DFT results

Calculations on Ti5FeSb2 (I4/mcm) with r2SCAN yield a field gradient Vzz (Fe) of 0.07 ×10²¹ V/m², a field gradient's asymmetry (Fe) of 0.00, a field gradient Vzz (Sb) of 12.7 ×10²¹ V/m², a field gradient's asymmetry (Sb) of 0.93, a quadrupole coupling size (Sb) of 167 MHz and a highest NQR line (Sb) of 44.7 MHz. Calculations on CaCd3O4 (Pm-3m) with r2SCAN yield a field gradient Vzz (Ca) of 0.00 ×10²¹ V/m², a field gradient Vzz (Cd) of 0.34 ×10²¹ V/m² and a field gradient's asymmetry (Cd) of 0.00. With r2SCAN, we obtain for GdBi2O4F (P4/mmm) a field gradient Vzz (F) of -1.10 ×10²¹ V/m² and a field gradient's asymmetry (F) of 0.00. Calculations on NiCu4Zn4 (I4/mmm) with r2SCAN yield a field gradient Vzz (Ni) of 1.96 ×10²¹ V/m², a field gradient's asymmetry (Ni) of 0.00, a quadrupole coupling size (Ni) of 7.67 MHz, a highest NQR line (Ni) of 3.84 MHz, a field gradient Vzz (Cu) of -1.98 ×10²¹ V/m² and a field gradient's asymmetry (Cu) of 0.55. With r2SCAN, we obtain for Sc4SnSbN (Cmcm) a field gradient Vzz (N) of 2.39 ×10²¹ V/m², a field gradient's asymmetry (N) of 0.00, a quadrupole coupling size (N) of 1.18 MHz and a highest NQR line (N) of 0.886 MHz. Calculations on GdB6 (Pm-3m) with r2SCAN yield a field gradient Vzz (B) of -1.16 ×10²¹ V/m², a field gradient's asymmetry (B) of 0.00, a quadrupole coupling size (B) of 1.14 MHz and a highest NQR line (B) of 0.570 MHz. Calculations on CoF3 (P4/mbm) with r2SCAN+U yield a field gradient Vzz (Co) of 19.3 ×10²¹ V/m², a field gradient's asymmetry (Co) of 0.29, a quadrupole coupling size (Co) of 196 MHz and a highest NQR line (Co) of 41.7 MHz. With r2SCAN+rVV10, we obtain for Tl3YU2Te6 (C2/m) a field gradient Vzz (Y) of -0.45 ×10²¹ V/m² and a field gradient's asymmetry (Y) of 0.80. With r2SCAN, we obtain for Mg2CuIn (I4/mmm) a field gradient Vzz (Mg) of 0.17 ×10²¹ V/m², a field gradient's asymmetry (Mg) of 0.00, a quadrupole coupling size (Mg) of 0.797 MHz, a highest NQR line (Mg) of 0.239 MHz, a field gradient Vzz (Cu) of 0.94 ×10²¹ V/m² and a field gradient's asymmetry (Cu) of 0.00. With r2SCAN+U, we obtain for CeAc2NiO6 (C2/m) a field gradient Vzz (Ni) of 3.27 ×10²¹ V/m², a field gradient's asymmetry (Ni) of 0.01, a quadrupole coupling size (Ni) of 12.8 MHz, a highest NQR line (Ni) of 6.41 MHz, a field gradient Vzz (Ac) of -27.7 ×10²¹ V/m² and a field gradient's asymmetry (Ac) of 0.98. Calculations on Au8Al2Si (Immm) with r2SCAN yield a field gradient Vzz (Al) of -1.88 ×10²¹ V/m², a field gradient's asymmetry (Al) of 0.06, a quadrupole coupling size (Al) of 6.68 MHz, a highest NQR line (Al) of 2.00 MHz, a field gradient Vzz (Si) of 2.74 ×10²¹ V/m² and a field gradient's asymmetry (Si) of 0.54. Calculations on Ba2CaAg3Bi4 (P-4m2) with r2SCAN+rVV10 yield a field gradient Vzz (Ba) of 3.04 ×10²¹ V/m², a field gradient's asymmetry (Ba) of 0.45, a quadrupole coupling size (Ba) of 17.4 MHz, a highest NQR line (Ba) of 8.97 MHz, a field gradient Vzz (Ca) of -0.60 ×10²¹ V/m² and a field gradient's asymmetry (Ca) of 0.00. With r2SCAN, we obtain for HgPdTeO6 (P-31c) a field gradient Vzz (Te) of 6.26 ×10²¹ V/m², a field gradient's asymmetry (Te) of 0.00, a field gradient Vzz (O) of -14.4 ×10²¹ V/m², a field gradient's asymmetry (O) of 0.28, a quadrupole coupling size (O) of 8.92 MHz and a highest NQR line (O) of 2.64 MHz. With r2SCAN+rVV10, we obtain for C9H9CuNO2S (P-1) a field gradient Vzz (N) of 9.56 ×10²¹ V/m², a field gradient's asymmetry (N) of 0.46, a quadrupole coupling size (N) of 4.72 MHz, a highest NQR line (N) of 4.09 MHz, a field gradient Vzz (Cu) of -5.19 ×10²¹ V/m² and a field gradient's asymmetry (Cu) of 0.45. Calculations on NaCuCrS3 (P21/m) with r2SCAN yield a field gradient Vzz (Na) of 0.33 ×10²¹ V/m², a field gradient's asymmetry (Na) of 0.54, a quadrupole coupling size (Na) of 0.827 MHz, a highest NQR line (Na) of 0.433 MHz, a field gradient Vzz (Cu) of 4.10 ×10²¹ V/m² and a field gradient's asymmetry (Cu) of 0.63. Calculations on Mn2ScO5 (Pbam) with r2SCAN+U yield a field gradient Vzz (Sc) of -3.95 ×10²¹ V/m², a field gradient's asymmetry (Sc) of 0.66, a quadrupole coupling size (Sc) of 21.0 MHz and a highest NQR line (Sc) of 4.30 MHz.